r2SCAN meta-GGA run on Sr/Si co-substituted wurtzite GaN with cation-site fractions of 4.17% Sr and 4.17% Si, stress-free, one quasi-random Ga44Sr2Si2N48 cell (remark: not checked against measurements) finished: static permittivity perpendicular to c (at fixed strain) = 9.97, static permittivity along c (at fixed strain) = 11.05
r2SCAN on HSE06 geometries run on h-boron nitride (space group P6₃/mmc, hexagonal), H in an interstitial position complexed with H in an interstitial position, at the measured lattice, charge -1, spin 1/2, about C2h symmetry, nucleus: N with 3 B at 1.43 to 1.49 Å, 2.25 Å from the atom with the most spin, mean of 4 alike (remark: this charge is never the stable one; in a test radical the isotropic part was over 25% off the all-electron value) finished: isotropic ¹⁴N hyperfine coupling a = 7.80 MHz, axial ¹⁴N hyperfine coupling b (A∥ = a + 2b) = 2.14 MHz
HSE06 ΔSCF on r2SCAN+rVV10 geometries run on β-Si₃N₄(0001) termination carrying 6.0 NH₂ + 6.0 NH per nm², surface N atom (bonded to H and Si, and to Si of the adsorbate; donating an H bond to N; level with the adsorbate-free surface's top heavy atom) beside the adsorbed product of the step N-H* + Si2H6 → N-SiH3* + SiH4, coverage 0.67 per nm² (remark: its lab check passed, but had no case like this; the product may have lower forms) finished: core-level N 1s binding energy (from the vacuum level of the adsorbate-free surface, calibrated to one measured line) = 401.54 eV, core-level N 1s binding-energy shift (relative to the substrate's own line) = 1.11 eV
rev-vdW-DF2 run on bare rutile SnO2(110), ordered monolayer of the phosphonic acid C18H39O3P (R-PO(OH)2 → RPO3H* + H*, R = octadecyl, H* on a surface anion) (remark: not checked against measurements; sensitive to the slab's thickness; a small difference, which magnifies errors; at one density or more, not every molecule is bonded to the surface; at one density or more, protons moved, so the layer isn't quite the equation's product; at one density or more, a proton has passed between the heads, so the equation gives their average form) finished: reaction energy per added molecule (on going from 3.11 to 4.66 per nm², negative if favourable) = -2.6 eV